| compound | symmetry | case | functional | result |
|---|---|---|---|---|
| U3Si | I4/mcm | - | DFT-r2SCAN | density of states within about 0.2 eV of the Fermi level 1.812 states/eV per atom; energy relative to the Fmmm structure -0.310 meV/atom |
| Ir₂W | C2/m | on the lattice of WCo2 | DFT-r2SCAN | density of states within about 0.2 eV of the Fermi level 0.578 states/eV per atom |
| Cr3Si-type PtV₃ | - | - | r2SCAN+rVV10 | density of states within about 0.2 eV of the Fermi level 1.375 states/eV per atom |
| BaCd₃Mg₂ | P4/mmm | - | DFT-HSE06 | density of states within about 0.2 eV of the Fermi level 0.504 states/eV per atom |
| Pt2CoAl3 | P4/mmm | on the lattice of Rh2CoAl3 | OFR2 | density of states within about 0.2 eV of the Fermi level 0.376 states/eV per atom; spin polarisation near the Fermi level -12.49 %; largest spin moment on one atom 0.836 μB |
| Ga₅IrZr | P4/mmm | +2% biaxial strain in the (001) plane | v2-sregTM | density of states within about 0.2 eV of the Fermi level 0.413 states/eV per atom |
| NbSn2 | I4/mmm | - | TM | density of states within about 0.2 eV of the Fermi level 0.388 states/eV per atom; mean Fermi velocity 5.866 10⁵ m/s |
| Cu₃Ti | Pmmn | - | DFT-HSE06 | density of states within about 0.2 eV of the Fermi level 0.510 states/eV per atom |
| MoOsTa₂ | Fm-3m | - | BEEF-vdW | density of states within about 0.2 eV of the Fermi level 0.263 states/eV per atom; mean Fermi velocity 5.017 10⁵ m/s |
| LaAlO | P4/nmm | -1% biaxial strain in the (001) plane | DFT (LDA) | density of states within about 0.2 eV of the Fermi level 0.575 states/eV per atom |
| HgPtSr₂ | R3m | - | DFT-r2SCAN | density of states within about 0.2 eV of the Fermi level 0.538 states/eV per atom |
| MoCoSi | F-43m | - | revTPSS | density of states within about 0.2 eV of the Fermi level 1.238 states/eV per atom; mean Fermi velocity 1.904 10⁵ m/s; spin polarisation near the Fermi level 50.26 %; largest spin moment on one atom 0.418 μB |
| Fe2Co3Pt2Ni | I-4m2 | - | DFT-PBEsol | density of states within about 0.2 eV of the Fermi level 0.978 states/eV per atom; spin polarisation near the Fermi level -50.30 %; largest spin moment on one atom 2.830 μB |
| BaCrF6 | Fm-3m | - | DFT (LDA) | density of states within about 0.2 eV of the Fermi level 0.998 states/eV per atom; spin polarisation near the Fermi level 100 %; largest spin moment on one atom 1.841 μB |
| Au₂Pb₃ | P6₃/mmc | - | MS-PBEl | density of states within about 0.2 eV of the Fermi level 0.484 states/eV per atom |
| CCr₂Mo | Cmcm | +1.5% uniaxial strain along [100], other dimensions held | DFT-PBEsol | density of states within about 0.2 eV of the Fermi level 0.731 states/eV per atom; energy relative to the unstrained cell 3.611 meV/atom; uniaxial stress, positive in tension 7.667 GPa |
| TaSnS2Se2 | P-3m1 | - | r2SCAN+rVV10 | density of states within about 0.2 eV of the Fermi level 0.349 states/eV per atom |
| Ga₅Ni₂Pt₂Ru | P4mm | - | TM | density of states within about 0.2 eV of the Fermi level 0.410 states/eV per atom |
| rock-salt CdSe | - | +1.5% uniaxial strain along [001], other dimensions held | DFT-r2SCAN | density of states within about 0.2 eV of the Fermi level 0.170 states/eV per atom; mean Fermi velocity 3.082 10⁵ m/s; energy relative to the unstrained cell 1.466 meV/atom; uniaxial stress, positive in tension 1.642 GPa |
| AsB₄N₂P | Cm | - | TM | density of states within about 0.2 eV of the Fermi level 0.138 states/eV per atom |
| Ag₃AuY₂ | P4mm | - | DFT-PBEsol | density of states within about 0.2 eV of the Fermi level 0.389 states/eV per atom |
| Ag₄Al₅ | P-1 | - | DFT (LDA) | density of states within about 0.2 eV of the Fermi level 0.297 states/eV per atom |
| CPd₂ | I4/mcm | on the lattice of Pd2B | DFT-r2SCAN | density of states within about 0.2 eV of the Fermi level 0.450 states/eV per atom |
| La2Ir4GeSi3 | P-4m2 | -3.6% biaxial strain in the (001) plane | DFT (LDA) | density of states within about 0.2 eV of the Fermi level 0.601 states/eV per atom |